Simulation summary

a-InGaZnO (In:Ga:Zn = 4:2:3), Ga atom (bonded to 5 O; 3.31 Å from the defect) at an O vacancy holding one H (charge -1; as H on metal; the missing O was bonded to 2 In and 2 Zn; nearest metals In at 2.1 Å, Zn at 2.2 Å, Zn at 2.3 Å, In at 2.4 Å and In at 2.8 Å); HSE06 on r2SCAN geometries (remark: such values missed their lab check; a learned potential made the glass; it may ionize in a larger cell; metals trap two of the electrons, and in HSE06 such forms are almost never as stable as charge +1); ⁷¹Ga NMR quadrupolar coupling parameter C_Q: 16.2 MHz
amorphous InGaZnO4, Ga atom (bonded to 4 O; 2.65 Å from the defect) at interstitial H (charge +1; as a hydroxyl; nearest metals Zn at 2.3 Å, Ga at 2.5 Å, Zn at 2.6 Å, Ga at 2.7 Å and Zn at 3.4 Å); HSE06 on r2SCAN geometries (remark: such values missed their lab check; a learned potential made the glass); ⁷¹Ga NMR quadrupolar coupling parameter C_Q: 20.9 MHz
amorphous In-Ga-Zn oxide (In:Ga:Zn = 2:1:2), Ga atom (bonded to 4 O at 1.81 to 1.88 Å), defect-free, quenched sample 2; HSE06 on r2SCAN geometries (remark: such values missed their lab check; a learned potential made the glass); ⁷¹Ga NMR quadrupolar coupling parameter C_Q: -12.1 MHz
a-InGaZnO (In:Ga:Zn = 2:1:1), Ga atom (bonded to 5 O; 3.90 Å from the defect) at an O vacancy (charge 0; the missing O was bonded to 4 In; nearest metals In at 1.7 Å, In at 1.9 Å, In at 2.4 Å, In at 2.7 Å and In at 3.6 Å); LAK on r2SCAN geometries (remark: such values missed their lab check; a learned potential made the glass); ⁷¹Ga NMR quadrupolar coupling parameter C_Q: 9.3 MHz
Ga-Zn-O in the amorphous phase (Ga:Zn at. ratio 1:1), Ga atom (bonded to 4 O and 1 H; to 4 O without the defect; 1.82 Å from the defect) at an O vacancy holding two H (charge 0; as two H on metals; the missing O was bonded to 2 Ga and 1 Zn; nearest metals Ga at 1.8 Å, Zn at 1.9 Å, Ga at 2.2 Å, Zn at 3.2 Å and Ga at 3.2 Å); HSE06 on r2SCAN geometries (remark: such values missed their lab check; a learned potential made the glass); ⁷¹Ga NMR quadrupolar coupling parameter C_Q: -13.2 MHz
a-InGaZnO (In:Ga:Zn = 2:2:1), Ga atom (bonded to 4 O; 2.72 Å from the defect) at interstitial H (charge -1; as a hydroxyl; nearest metals In at 2.6 Å, Ga at 2.7 Å, In at 2.8 Å, In at 2.9 Å and In at 2.9 Å); LAK on r2SCAN geometries (remark: such values missed their lab check; a learned potential made the glass; the structure isn't a minimum in HSE06; metals trap two of the electrons, and in HSE06 such forms are almost never as stable as charge +1; includes a lasting rearrangement of the glass); ⁷¹Ga NMR quadrupolar coupling parameter C_Q: 11.5 MHz
a-InGaZnO (In:Ga:Zn = 2:3:1), Ga atom (bonded to 4 O at 1.80 to 1.89 Å) (the higher in coupling of 2 such), defect-free, quenched sample 1; HSE06 on r2SCAN geometries (remark: such values missed their lab check; a learned potential made the glass; the sign means little, as η is near 1); ⁷¹Ga NMR quadrupolar coupling parameter C_Q: 16.9 MHz
a-InGaZnO (In:Ga:Zn = 1:2:1), Ga atom (bonded to 4 O at 1.84 to 1.89 Å), defect-free, quenched sample 3; HSE06 on r2SCAN geometries (remark: such values missed their lab check; a learned potential made the glass); ⁷¹Ga NMR quadrupolar coupling parameter C_Q: -9.8 MHz
In-Ga-O in the amorphous phase (In:Ga at. ratio 1:2), Ga atom (bonded to 5 O at 1.88 to 1.98 Å), defect-free, quenched sample 2; DFT-r2SCAN (remark: such values missed their lab check; a learned potential made the glass); ⁷¹Ga NMR quadrupolar coupling parameter C_Q: -18.9 MHz; electric field gradient asymmetry parameter: 0.40
a-InGaZnO (In:Ga:Zn = 1:3:2), Ga atom (bonded to 5 O at 1.81 to 2.04 Å), defect-free, quenched sample 7; r2SCAN with semicore states (remark: such values missed their lab check; a learned potential made the glass); ⁷¹Ga NMR quadrupolar coupling parameter C_Q: -16.3 MHz
Ga-Zn-O in the amorphous phase (Ga:Zn at. ratio 2:1), Ga atom (bonded to 4 O; 3.80 Å from the defect) at an O vacancy holding one H (charge -1; as H on metal; the missing O was bonded to 2 Ga and 1 Zn; nearest metals Ga at 1.4 Å, Zn at 1.5 Å, Ga at 2.1 Å, Zn at 3.1 Å and Ga at 3.3 Å); DFT-r2SCAN (remark: such values missed their lab check; a learned potential made the glass; metals trap two of the electrons, and in HSE06 such forms are almost never as stable as charge +1); ⁷¹Ga NMR quadrupolar coupling parameter C_Q: -8.5 MHz; electric field gradient asymmetry parameter: 0.15
a-InGaZnO (In:Ga:Zn = 1:4:1), Ga atom (bonded to 5 O at 1.87 to 2.11 Å), defect-free, quenched sample 2; DFT-r2SCAN (remark: such values missed their lab check; a learned potential made the glass); ⁷¹Ga NMR quadrupolar coupling parameter C_Q: -14.4 MHz; electric field gradient asymmetry parameter: 0.59
amorphous Ga2O3, Ga atom (neighbours O at 1.90, 1.92, 1.95 and 1.98 Å; H at 1.57 Å; nearest metal Ga at 2.83 Å; 1.57 Å from the defect) at interstitial H (charge -1; as H on metal; nearest metals Ga at 1.6 Å, Ga at 2.3 Å, Ga at 2.6 Å, Ga at 2.7 Å and Ga at 3.1 Å); LAK on r2SCAN geometries (remark: such values missed their lab check; a learned potential made the glass; usually not the lowest form at this charge; includes a lasting rearrangement of the glass); ⁷¹Ga NMR quadrupolar coupling parameter C_Q: -25.8 MHz; electric field gradient asymmetry parameter: 0.71
amorphous In-Ga-Zn oxide (In:Ga:Zn = 1:3:6), Ga atom (bonded to 5 O; 3.49 Å from the defect) at interstitial H (charge -1; as H on metal; nearest metals Ga at 1.6 Å, Zn at 1.9 Å, Ga at 2.5 Å, Zn at 3.2 Å and Zn at 3.5 Å); LAK on r2SCAN geometries (remark: such values missed their lab check; a learned potential made the glass; usually not the lowest form at this charge; the sign means little, as η is near 1); ⁷¹Ga NMR quadrupolar coupling parameter C_Q: -12.6 MHz
Ga-Zn-O in the amorphous phase (Ga:Zn at. ratio 5:1), Ga atom (bonded to 4 O at 1.79 to 1.86 Å), defect-free, quenched sample 2; LAK on r2SCAN geometries (remark: such values missed their lab check; a learned potential made the glass); ⁷¹Ga NMR quadrupolar coupling parameter C_Q: -14.7 MHz
amorphous Ga-Zn oxide (Ga:Zn = 1:2), Ga atom (bonded to 4 O; 3.91 Å from the defect) at an O vacancy (charge 0; the missing O was bonded to 4 Zn; nearest metals Zn at 1.5 Å, Zn at 1.5 Å, Zn at 1.8 Å, Ga at 2.9 Å and Zn at 3.0 Å); HSE06 on r2SCAN geometries (remark: such values missed their lab check; a learned potential made the glass; the sign means little, as η is near 1); ⁷¹Ga NMR quadrupolar coupling parameter C_Q: 9.8 MHz